Computed values

## Pt2AgZn2, (100) film, about 7 Å thick (on the ordered crystal's own axes), with Ni for the outermost Pt
DFT-r2SCAN results
calculated E_g: 0.0 eV